{"formula": "monoclinic HfO2", "case": "oxygen-site bromine, at the O site with 3 Hf neighbors (average distance 2.08 Å), spin moment 0 μB in the +1 charge state and 1 μB in the 0 charge state", "xc": "HSE06 hybrid DFT", "transition level ε(0/+1) measured from the VBM [eV]": 5.24, "transition level ε(0/+1) measured down from the CBM [eV]": 0.48}
{"formula": "an extra Au atom in amorphous As2Se3", "case": "mean over cells' lowest sites", "xc": "r2SCAN meta-GGA", "remark": "not checked against measurements; a learned potential made the glass; the guest binds to a flaw of the glass in some cells; a charge between them is left out, as it didn't stay on the guest; inside a band", "transition level ε(+1/+3) measured from the VBM [eV]": -0.15}